Simulation summary

trigonal InAuSb<sub>2</sub> [P3m1] was studied in PBEsol, where its E<sub>form</sub> equals 0.10 eV/atom.
orthorhombic AlTaRuCo<sub>5</sub> [Pmm2] was studied in PBEsol, where its E<sub>form</sub> equals -0.20 eV/atom.
orthorhombic Sr<sub>4</sub>Mn<sub>2</sub>TlO<sub>9</sub> [Fmm2] was studied in PBE+U, where its E<sub>form</sub> equals -2.48 eV/atom.
Within MACE-MPA-0 (machine-learned potential), rhombohedral Nb<sub>2</sub>NO [R-3m] (remark: doubtful: it relaxed to a cell whose proportions differ from the given one's by over 8%) is found to have an E<sub>form</sub> of -1.27 eV/atom.